{"formula": "Si: silicon with 1 Ga added and 3 Si removed, structure 933912", "xc": "PBEsol", "net change in energy since the start [eV]": -0.52}